Computed values

Calculations on Al4NP2Bi in P-4m2 with r²SCAN yield a volume of 19.5 Å³/atom.